Calculated properties

compound, case, functional, remark, result
Al(CH3)ClF adsorbed on Al/Ru-terminated RuAl(110), -, RPBE//rev-vdW-DF2, the same calculation in rev-vdW-DF2 missed its lab check on binding energies, adsorption free energy in the harmonic approximation at 200 °C and 10 Pa 0.34 eV; adsorption free energy in the harmonic approximation at 300 °C and 10 Pa 0.61 eV; adsorption free energy in the harmonic approximation at 400 °C and 10 Pa 0.87 eV
adsorbed AlH₂(acac) on Ni₂Al₃(101̄1) with Al termination, acac: acetylacetonate, optB88-vdW//rev-vdW-DF2, the same calculation in rev-vdW-DF2 missed its lab check on binding energies; a bond is so stretched that an adsorbate may be little more than its pieces, adsorption free energy in the harmonic approximation at 200 °C and 10 Pa -1.58 eV; adsorption free energy in the harmonic approximation at 300 °C and 10 Pa -1.25 eV; adsorption free energy in the harmonic approximation at 400 °C and 10 Pa -0.93 eV
MoOI₃ adsorbed on the Si-terminated Mo₅Si₃(110) surface, -, RPBE//rev-vdW-DF2, the same calculation in rev-vdW-DF2 missed its lab check on binding energies, adsorption free energy in the harmonic approximation at 200 °C and 10 Pa -0.47 eV; adsorption free energy in the harmonic approximation at 300 °C and 10 Pa -0.14 eV; adsorption free energy in the harmonic approximation at 400 °C and 10 Pa 0.18 eV
adsorbed Al(Me-amd)(CH₃)₂ on NiAl(110) with Al/Ni termination, "Me-amd: N,N'-dimethylacetamidinate", r2SCAN+rVV10//rev-vdW-DF2, the same calculation in rev-vdW-DF2 missed its lab check on binding energies, adsorption free energy in the harmonic approximation at 200 °C and 10 Pa 0.13 eV
Mo(C6H6)2 adsorbed on Mo(321), -, optB88-vdW//rev-vdW-DF2, "the same calculation in rev-vdW-DF2 missed its lab check on binding energies; an adsorbate's ring lies on the surface, and has nearly left its metal", adsorption free energy in the harmonic approximation at 200 °C and 10 Pa -3.90 eV; adsorption free energy in the harmonic approximation at 300 °C and 10 Pa -3.63 eV; adsorption free energy in the harmonic approximation at 400 °C and 10 Pa -3.37 eV
"cyclo[CHCHCHCHCHCHCHCH]/η2-CuAl(001), Al/Cu termination, axes b < c < a", -, rev-vdW-DF2, this method missed its lab check on binding energies, adsorption free energy in the harmonic approximation at 200 °C and 10 Pa -1.13 eV; adsorption free energy in the harmonic approximation at 300 °C and 10 Pa -0.86 eV; adsorption free energy in the harmonic approximation at 400 °C and 10 Pa -0.58 eV
Hf/N-terminated HfN(100) with adsorbed CH₃C(CH₃)NH, -, r2SCAN+rVV10//rev-vdW-DF2, the same calculation in rev-vdW-DF2 missed its lab check on binding energies, adsorption free energy in the harmonic approximation at 200 °C and 10 Pa -0.92 eV; adsorption free energy in the harmonic approximation at 300 °C and 10 Pa -0.64 eV; adsorption free energy in the harmonic approximation at 400 °C and 10 Pa -0.37 eV
Al(iPr-amd)(CH3)2 adsorbed on Co(0001), "iPr-amd: N,N'-diisopropylacetamidinate", optB88-vdW//rev-vdW-DF2, "the same calculation in rev-vdW-DF2 missed its lab check on binding energies; some starts fell apart, so it may be short-lived", adsorption free energy in the harmonic approximation at 200 °C and 10 Pa 0.14 eV; adsorption free energy in the harmonic approximation at 300 °C and 10 Pa 0.43 eV; adsorption free energy in the harmonic approximation at 400 °C and 10 Pa 0.73 eV
adsorbed Al(C₂H₅)₂Cl on Al-terminated θ-CuAl₂(001), -, r2SCAN+rVV10//rev-vdW-DF2, the same calculation in rev-vdW-DF2 missed its lab check on binding energies, adsorption free energy in the harmonic approximation at 200 °C and 10 Pa -0.29 eV; adsorption free energy in the harmonic approximation at 300 °C and 10 Pa -0.02 eV; adsorption free energy in the harmonic approximation at 400 °C and 10 Pa 0.24 eV
O2 adsorbed on Si/Ti-terminated C54-TiSi2(131) (axes a < b < c), -, optB88-vdW//rev-vdW-DF2, "the same calculation in rev-vdW-DF2 missed its lab check on binding energies; some starts fell apart, so it may be short-lived", adsorption free energy in the harmonic approximation at 200 °C and 10 Pa -2.06 eV; adsorption free energy in the harmonic approximation at 300 °C and 10 Pa -1.82 eV; adsorption free energy in the harmonic approximation at 400 °C and 10 Pa -1.57 eV
RhCl(CO)₂_ads on rhodium (100), -, RPBE//rev-vdW-DF2, "the same calculation in rev-vdW-DF2 missed its lab check on binding energies; some starts fell apart, so it may be short-lived", adsorption free energy in the harmonic approximation at 200 °C and 10 Pa -1.08 eV; adsorption free energy in the harmonic approximation at 300 °C and 10 Pa -0.81 eV; adsorption free energy in the harmonic approximation at 400 °C and 10 Pa -0.53 eV
Al(CH3)2Br adsorbed on Al-terminated D023-ZrAl3(110), -, optB88-vdW//rev-vdW-DF2, "the same calculation in rev-vdW-DF2 missed its lab check on binding energies; some starts fell apart, so it may be short-lived", adsorption free energy in the harmonic approximation at 200 °C and 10 Pa -0.10 eV; adsorption free energy in the harmonic approximation at 300 °C and 10 Pa 0.17 eV; adsorption free energy in the harmonic approximation at 400 °C and 10 Pa 0.45 eV